First-principles data

When Hf2ZrC2N [P3m1, #156] is calculated with MACE-MPA-0 (machine-learned potential), the bulk modulus is 272 GPa.